| Crystal | Space group | Method | Result |
|---|---|---|---|
| ZnAlAsS | R3m | r2SCAN | calculated electronic band gap 1.82 eV |
| FeCo₂Pt | P4/mmm | LDA | mean atomic volume 11.5 Å³ per atom |